DFT results

1. Y3In5N8 (space group Cmm2), +2.4% biaxial strain in the (001) plane: PBE mean electron mass 0.16 electron masses